DFT results

crystal; case; functional; d(Hf–S) of the reacting pair at the TS [Å]; d(N–Si) of the reacting pair at the TS [Å]; d(Hf–N) of the reacting pair at the TS [Å]; d(S–Si) of the reacting pair at the TS [Å]
(2×1)-reconstructed Si(100) with each dimer capped by one NH₂ and one H (NH₂ groups all on the same side of the row); "reaction [C4H9S]* + Hf(NMe2)4 → NMe2* + [C4H9S]Hf(NMe2)3 (Hf(NMe2)4 = tetrakis(dimethylamido)hafnium) at a full inhibitor layer of butanethiol (bound by BuSH + NH2* → C4H9S* + NH3; 3.4 per nm²), supercell area of 1.18 nm²"; r2SCAN+rVV10; 2.62; 1.88; 2.86; 2.97